{"compound": "trigonal HfSeTe", "space_group": "P3m1", "system": "2D sheet, 1 ML", "method": "DFT (LDA)", "remark": "doubtful", "E_vac − E_F [eV]": 5.1}
{"compound": "tetragonal Ir2LaSi2", "space_group": "I4/mmm", "system": "(100) facet, d_slab = 8.3 Å", "method": "DFT-PBEsol", "E_vac − E_F [eV]": 4.1}